Computed values

1. K<sub>2</sub>VBr<sub>6</sub> [C2/m, #12], (001) face, 11.8 Å film: DFT-PBEsol surface energy σ 0.07 J/m2
2. RuZn<sub>4</sub> [I4/m, #87], (110) face, 13.2 Å film: DFT-HSE06 (remark: doubtful: it includes the strain energy of another functional's geometry) surface energy σ 0.96 J/m2
3. Zr2Ta3Si4 [P21/c], (010) surface, 6.8 Å film: vdW-DF3-opt1 (remark: doubtful: it includes the strain energy of another functional's geometry) surface energy σ 2.77 J/m2
4. Mg2Au9 [C2/m], (001) surface, 18.7 Å film: MS1 (remark: doubtful: it includes the strain energy of another functional's geometry) surface energy σ 1.16 J/m2
5. RuNbO4 [P-421m], (100) surface, 9.6 Å film: DFT-PBEsol surface energy σ 1.51 J/m2
6. Ga<sub>4</sub>P<sub>3</sub>Sb [Cm, #8], (010) face, 7.9 Å film: HISS+SOC (remark: doubtful: it includes the strain energy of another functional's geometry) surface energy σ 0.75 J/m2
7. ThCd2 [P6/mmm], (11-20) surface, 10.0 Å film: DFT-PBEsol surface energy σ 1.09 J/m2
8. Zr4CN [I41md], (110) surface, 5.4 Å film: optB88-vdW (remark: doubtful: it includes the strain energy of another functional's geometry) surface energy σ 2.30 J/m2